Crystal; Space group; System; Functional; max. displacement of host atoms [Å]
SiGe2N4; I-42d, No. 122; neutral interstitial N, 28-site supercell; r2SCAN; 0.561
In3NPAs; Imm2; neutral O interstitial, 30-atom cell; PBEsol; 0.621
Nb5Sb4; I4/m, No. 87; neutral H interstitial, 27-site supercell; PBE; 0.072
1T-PtSe2; P-3m1; neutral Li interstitial, under +2.4% of biaxial strain in the (0001) plane, 27-atom cell; rev-vdW-DF2; 0.084